Computed values

Compound  Case  Functional  Remark  Threshold recoil energy [eV]  Ratio of the threshold recoil energy to the frozen-atom removal energy
Ru(0001), with a full layer of H in fcc hollows  recoil ejection of Ru from the surface, 0 K, 1.01 nm² cell, Ru kicked outward along the normal, 9 Ru-Ru and 3 Ru-H bonds to the surface, 1.04 Å below the topmost atom  r2SCAN molecular dynamics  this method missed its lab check on differences between elements' cohesive energies; it probably has to squeeze past another atom  8.38  1.02
rearranged form of amorphous HfO2 with F  recoil ejection of HfF4 from the surface, kick along the outward normal to the group HfF4 as a whole with ligands that it shared with its neighbours, which has 2 Hf-O and 3 F-Hf bonds to the surface and whose Hf lies 1.90 Å below the highest atom, 1.19 nm² cell at 0 K  r2SCAN molecular dynamics  not checked against measurements; may be off, as the trajectory didn't conserve energy well; a learned potential made the glass; the threshold for a recoil of one of its atoms alone could be quite different  11.5  0.89